DFT results

When ThZn2 (P6/mmm, no. 191) is calculated with DFT (r2SCAN), the density of states at the Fermi level with spin-orbit coupling is 0.93 per eV per atom.
When MnGaSn2S5 (Cmc2_1, no. 36) is calculated with r2SCAN+rVV10, the density of states at the Fermi level with spin-orbit coupling is 0.06 per eV per atom.
We ran r2SCAN+rVV10 on Ba2Pt3AuBi4 (P-4m2, no. 115) and found that its density of states at the Fermi level with spin-orbit coupling is 0.49 per eV per atom.
We ran r2SCAN+rVV10 on AuSnGeTe3 (P2_1/m, no. 11) and found that its density of states at the Fermi level with spin-orbit coupling is 0.35 per eV per atom.
We ran DFT (r2SCAN) on HfZrCSb (P-6m2, no. 187) and found that its density of states at the Fermi level with spin-orbit coupling is 0.46 per eV per atom.
When Ta3W (R-3m, no. 166) is calculated with DFT (r2SCAN), the density of states at the Fermi level with spin-orbit coupling is 1.02 per eV per atom and the atomization energy per atom with SOC is 7.56 eV/atom.
We ran DFT (r2SCAN) on W5RuIr6 (Immm, no. 71) and found that its density of states at the Fermi level with spin-orbit coupling is 0.49 per eV per atom and its atomization energy per atom with SOC is 7.13 eV/atom.
When YAgSn2 (P4/mmm) is calculated with DFT (r2SCAN), the density of states at the Fermi level with spin-orbit coupling is 0.41 per eV per atom.
We ran DFT (r2SCAN) on FeCoPdPt (I-4m2, no. 119) and found that its density of states at the Fermi level with spin-orbit coupling is 0.46 per eV per atom.
When Ta4RuRh5 (P-1, no. 2) is calculated with DFT (r2SCAN), the density of states at the Fermi level with spin-orbit coupling is 0.71 per eV per atom and the atomization energy per atom with SOC is 6.77 eV/atom.
We ran DFT (r2SCAN) on SrPtCuGa5 (Imm2) and found that its density of states at the Fermi level with spin-orbit coupling is 0.28 per eV per atom.
We ran DFT (r2SCAN) on Zr2FeIr (P4/mmm, no. 123) and found that its density of states at the Fermi level with spin-orbit coupling is 0.56 per eV per atom and its atomization energy per atom with SOC is 6.05 eV/atom.